## Sr7PbO8 [Fm-3m, #225]
vdW-DF-C09 results
remark: doubtful: it includes the strain energy of another functional's geometry
energy relative to the composition-weighted average of PbO and SrO in their Pbcm forms: -10.73 meV atom⁻¹